hybrid DFT (HSE06) run on Ga₄Al₂N₅P (space group #8) finished: calculated widest band gap in the vicinity of the Fermi level = 0.965 eV, calculated E_gap (HOMO-LUMO) = 0.965 eV
DFT-PBEsol run on Zr₂TaSnSe₈, neutral tantalum-on-zirconium antisite defect (site 1 of 2) in a sheet, 36-atom cell finished: work function = 5.34 eV
hybrid DFT (HSE06) run on InAl₃As₃Sb (space group #160), (112̄0) face, 8.4 Å film finished: nearest-neighbor distance averaged over all atoms = 2.487 Å, z_max − z_min of the slab's atomic positions = 7.208 Å, minimum interatomic distance = 2.418 Å
HSE06+D3 run on PtSSe (space group #6) finished: average layer-to-layer distance = 5.223 Å